DFT results

CaGa<sub>2</sub>N<sub>2</sub> (space group P6<sub>3</sub>/mmc)
functional: r²SCAN
calculated smallest direct band-gap energy E<sub>g</sub>,dir: 1.79 eV

LiRaCl3 (space group P4/mbm)
functional: LDA
reflectivity at 58.4 nm (TDDFT): 17.3 %
reflectivity at 30.4 nm (TDDFT): 0.35 %
absorption length at 58.4 nm (TDDFT): 8.3 nm
absorption length at 30.4 nm (TDDFT): 178.4 nm
optical penetration depth at 30.4 nm divided by that at 58.4 nm: 21.6

CdP4 (space group P21/c)
functional: r²SCAN
ρ: 3.79 g/cc
cohesive energy (E<sub>coh</sub>): 3.06 eV per atom
experiment: density = 3.9 g/cm³ (monoclinic)

Li<sub>2</sub>Mg<sub>2</sub>In (space group R-3m), wavelength: 300, thickness: 10
functional: PBEsol, from the optical spectrum
Drude plasma frequency: 5.15 eV